Calculated properties

According to r²SCAN, Si diffusion in the Σ9 symmetric tilt grain boundary of fcc Al with (221) boundary plane and [1-10] tilt axis (remark: this method missed its lab check) has a segregation energy, E_seg, with respect to the most stable bulk site in Al (negative for attraction) of -0.25 eV.